Calculated properties

| Compound | Symmetry | Case | Functional | Remark | ΔE_rxn (RPA) for loss of Zn(s) [eV per Zn atom] |
|---|---|---|---|---|---|
| HfRh6Zn5 | Cmmm | - | the RPA on a reaction (on r²SCAN's orbitals) | - | 0.88 |
| rhombohedral AuZn₂TlO₄ | R-3m, No. 166 | reaction: release_Zn | the RPA on a reaction (on r²SCAN's orbitals, with some energies from r²SCAN) | with the correction of another form of a product | 3.08 |